compound; case; functional; remark; minimum Ti–Si bond length [Å]; distance from Ti to its farthest bonded Si neighbor [Å]; interatomic distance of the Ti-Cl bond (substrate to adsorbate) [Å]; interatomic distance of the Ti-Al bond (substrate to adsorbate) [Å]
bare C54-TiSi2(001); "surface Ti atom (bonded to 8 Si, and to Cl and Al of the adsorbate; 0.1 Å above the adsorbate-free surface's top heavy atom) beside reacted AlMeCl2 (inserted into a surface bond), coverage 0.64 per nm²"; r2SCAN+rVV10; "the thin slab distorts; the surface is metastable, as it has a lower form; other products may be lower"; 2.55; 2.86; 2.55; 3.10